[DFT (LDA)] alpha-lead difluoride: electron effective mass = 0.88 m_0
[PBE+D3] wurtzite AlP (space group P63mc), on the lattice of GaP: electron effective mass = 0.33 m_0
[DFT-r2SCAN] ordered Na2Mo0.5W0.5O4 (space group F-43m, No. 216), uniaxial strain ∥ [110]: -1.2% (remark: doubtful): electron effective mass = 8.02 m_0
[DFT-PBEsol] Bi2Al4O9 (space group Pbam), -2.25% biaxial strain in the (001) plane: electron effective mass = 0.56 m_0
[r2SCAN+D3(BJ)] W4S3Se5 (space group P3m1): electron effective mass = 0.41 m_0
[DFT-PBE] cubic silver tantalate, (001) in-plane biaxial strain of -2%: electron effective mass = 0.33 m_0
[LAK] Hf1 O8 Si1 Ti2 (space group Pmmm, No. 47), 7.5 GPa: electron effective mass = 1.11 m_0
[DFT (LDA)] CaZn3O4 (space group I-42m), +0.5% uniaxial strain along [100]: electron effective mass = 0.27 m_0
[RPBE] monoclinic Li2ZrO3 (space group C2/c): electron effective mass = 0.77 m_0
[DFT-PBEsol] Sc2InN3 (space group P-3m1), +2% uniaxial strain along [0001]: electron effective mass = 0.48 m_0
[r2SCAN+D3(BJ)] In3GaTe4 (space group P3m1): electron effective mass = 0.11 m_0
[rSCAN] rutile-type calcium bromide, uniaxial strain ∥ [110]: +2%: electron effective mass = 0.71 m_0
[DFT-PBE] corundum-type In2O3 (space group R-3c): electron effective mass = 0.14 m_0 [experimental value: In2O3 (cubic, Ia-3): electron mass 0.3 m_e]
[WC] lead zirconium oxide (space group I4/mcm, No. 140): electron effective mass = 0.30 m_0
[WC] ScTaO4 (space group I-4m2) (remark: doubtful): electron effective mass = 0.48 m_0
[r2SCAN+rVV10] Ga2 Ge2 O5 (space group P-3m1, No. 164): electron effective mass = 0.83 m_0
[DFT-r2SCAN] ordered Sn0.5Si0.5O2 (space group Cc, No. 9), uniaxial strain ∥ [010]: -1.2%: electron effective mass = 0.52 m_0
[DFT-PBEsol] magnesia (space group R-3m, No. 166), (0001) in-plane biaxial strain of +1%: electron effective mass = 0.39 m_0
[DFT-PBE] C2 Si1 Zr1 (space group P3m1, No. 156) (remark: doubtful): electron effective mass = 0.79 m_0
[mBJ] Cs2AgInCl6 double perovskite (space group Fm-3m), +1% uniaxial strain along [111]: electron effective mass = 0.40 m_0
[DFT (LDA)] ordered Sc0.25Ga0.5Al0.25N (space group P3m1, No. 156): electron effective mass = 0.24 m_0
[DFT-PBEsol] Al1 N3 Sc2 (space group Imm2, No. 44): electron effective mass = 0.91 m_0
[DFT-PBE] titanium orthosilicate (space group Pmma, No. 51), +2.25% biaxial strain in (001), no Poisson relaxation (remark: doubtful): electron effective mass = 1.42 m_0
[mBJ] As6 Ga1 In5 (space group P31m, No. 157): electron effective mass = 0.05 m_0